Formula & Symmetry & Case & Functional & Remark & Result & expt. \\
\hline
ZrTaSr$_{2}$O$_{6}$ & R$\bar{3}$ & - & WC & - & density of states within about 0.2 eV of the Fermi level 0.210 states/eV per atom & - \\
Ni$_{3}$PtSe$_{6}$ & R3 & - & DFT-PBEsol & - & density of states within about 0.2 eV of the Fermi level 0.536 states/eV per atom & - \\
InCoMn$_{2}$ & F$\bar{4}$3m & -1.2% biaxial strain in the (001) plane & SOGGA & doubtful & density of states within about 0.2 eV of the Fermi level 0.585 states/eV per atom; mean Fermi velocity 1.795 10⁵ m/s; spin polarisation near the Fermi level 9.04 %; largest spin moment on one atom 3.089 μB & - \\
Ru$_{8}$Co & I4/mmm & - & DFT-PBEsol & - & density of states within about 0.2 eV of the Fermi level 1.105 states/eV per atom & - \\
MgCu2-type lanthanum dialuminide & - & - & DFT-r2SCAN & - & density of states within about 0.2 eV of the Fermi level 0.582 states/eV per atom; shear modulus (Hill average) 49.24 GPa; Young's modulus (Hill average) 119.8 GPa; elastic constant C11 147.2 GPa; elastic constant C12 32.15 GPa; elastic constant C44 44.36 GPa & C11 144 GPa \\
Ti2PtAl3 & Cmmm & +4.5% shear strain between [100] and [010] & TM & - & density of states within about 0.2 eV of the Fermi level 0.674 states/eV per atom & - \\
SnNbTiHf & P4mm & -0.8% biaxial strain in the (001) plane & r2SCAN+SOC & - & density of states within about 0.2 eV of the Fermi level 0.655 states/eV per atom; mean Fermi velocity 3.957 10⁵ m/s; energy relative to the unstrained cell 1.616 meV/atom; mean in-plane stress, positive in tension -1.617 GPa & - \\
Sn2Hg3Se2Te3 & Imm2 & - & DFT-PBEsol & - & density of states within about 0.2 eV of the Fermi level 0.313 states/eV per atom & - \\
IrCoRhAl4 & Amm2 & +2% biaxial strain in the (001) plane, other dimensions held & DFT-PBEsol & - & density of states within about 0.2 eV of the Fermi level 0.466 states/eV per atom; energy relative to the unstrained cell 13.89 meV/atom; mean in-plane stress, positive in tension 7.478 GPa & - \\
Ta & Fd-3m & - & DFT-r2SCAN & - & density of states within about 0.2 eV of the Fermi level 1.036 states/eV per atom; energy relative to the Cccm structure 7.190 meV/atom & - \\
HgSn$_{4}$SeTe$_{4}$ & I4mm & - & TM & - & density of states within about 0.2 eV of the Fermi level 0.282 states/eV per atom & - \\
AgInSe2 & R-3m & - & DFT (LDA) & - & density of states within about 0.2 eV of the Fermi level 0.375 states/eV per atom; mean Fermi velocity 4.705 10⁵ m/s; shear modulus (Hill average) 27.54 GPa; Young's modulus (Hill average) 74.18 GPa; elastic constant C11 121.6 GPa; elastic constant C12 57.14 GPa & - \\
FeBi$_{2}$ScO$_{6}$ & R$\bar{3}$ & on the lattice of TiBi2FeO6 & DFT-PBEsol & - & density of states within about 0.2 eV of the Fermi level 0.455 states/eV per atom; spin polarisation near the Fermi level -99.94 % & - \\
Ga4PAsSb2 & Cm & +2.25% shear strain between [001] and [010] & DFT-PBEsol & doubtful: the k-mesh, or the interpolation on it, may be too coarse & density of states within about 0.2 eV of the Fermi level 0.032 states/eV per atom & - \\
GaAu$_{4}$Ca$_{2}$Ge$_{3}$ & P$\bar{4}$m2 & +1% uniaxial strain along [001] & TPSS & - & density of states within about 0.2 eV of the Fermi level 0.404 states/eV per atom & - \\
CuSiS$_{2}$Se & C2/m & - & EV93 & - & density of states within about 0.2 eV of the Fermi level 0.630 states/eV per atom & - \\
Ge$_{3}$PbC$_{4}$ & Pm & - & DFT-r2SCAN & - & density of states within about 0.2 eV of the Fermi level 0.257 states/eV per atom & - \\
TiSi3NbC5 & P3m1 & - & PBEsol+SOC & - & density of states within about 0.2 eV of the Fermi level 0.318 states/eV per atom & - \\
InLa$_{2}$Te & Cmcm & - & r2SCAN+D3(BJ) & - & density of states within about 0.2 eV of the Fermi level 0.641 states/eV per atom & - \\
Sn$_{2}$Ni$_{3}$Cu$_{3}$ & Pm & - & DFT-PBEsol & - & density of states within about 0.2 eV of the Fermi level 0.484 states/eV per atom & - \\
Co$_{3}$Ta & I4/mmm & - & DFT-r2SCAN & - & density of states within about 0.2 eV of the Fermi level 1.029 states/eV per atom; energy relative to the R-3m structure 61.84 meV/atom & - \\
AlB$_{4}$NP$_{4}$ & R3m & at 5 GPa & rSCAN & - & density of states within about 0.2 eV of the Fermi level 0.163 states/eV per atom & - \\
Sc$_{4}$SbTe$_{4}$ & C2/m & +2% uniaxial strain along [001] & HISS & - & density of states within about 0.2 eV of the Fermi level 0.251 states/eV per atom; energy relative to the unstrained cell 2.189 meV/atom; uniaxial stress, positive in tension 1.244 GPa & - \\
LiRu$_{2}$Nb & Fm$\bar{3}$m & on the lattice of NbRu2Zn & DFT (LDA) & - & density of states within about 0.2 eV of the Fermi level 0.855 states/eV per atom; mean Fermi velocity 3.709 10⁵ m/s & - \\